{"formula": "wurtzite gallium(III) nitride", "sg": "P63mc, No. 186", "case": "Be-Fe pair (Be_Ga–Fe_Ga), ground-state structure at each charge state q", "xc": "HSE06", "remark": "its two charges lie on unlike sites or axes; not checked against measurements", "CTL (0/-1) referenced to the valence band edge, cell volume changed hydrostatically by -1.5% [eV]": 0.622, "CTL (0/-1) referenced to the valence band edge, cell volume changed hydrostatically by +1.5% [eV]": 0.694, "thermodynamic transition level ε(0/-1) relative to the valence band maximum under -2% biaxial strain in the (001) plane [eV]": 0.489, "thermodynamic transition level ε(0/-1) relative to the valence band maximum under +2% biaxial strain in the (001) plane [eV]": 0.721, "ε(0/-1) − E_VBM for the lowest-energy orientation under [100] uniaxial stress at -1% strain [eV]": 0.604, "ε(0/-1) − E_VBM for the lowest-energy orientation under [100] uniaxial stress at +1% strain [eV]": 0.664}
{"formula": "monoclinic hafnium dioxide", "case": "Nb incorporated on the Hf sublattice (Nb_Hf), ground-state structure at each charge state q", "xc": "HSE06", "remark": "the supercell may bias an open shell's anisotropy; not checked against measurements", "CTL (+1/0) referenced to the valence band edge, cell volume changed hydrostatically by -1.5% [eV]": 3.805, "CTL (+1/0) referenced to the valence band edge, cell volume changed hydrostatically by +1.5% [eV]": 3.715, "thermodynamic transition level ε(+1/0) relative to the valence band maximum under -2% biaxial strain in the (001) plane [eV]": 3.915, "thermodynamic transition level ε(+1/0) relative to the valence band maximum under +2% biaxial strain in the (001) plane [eV]": 3.648, "Fermi level above EV at which the stable charge state changes between +1 and 0, at -1% strain under uniaxial stress along [100] [eV]": 3.800, "Fermi level above EV at which the stable charge state changes between +1 and 0, at +1% strain under uniaxial stress along [100] [eV]": 3.697}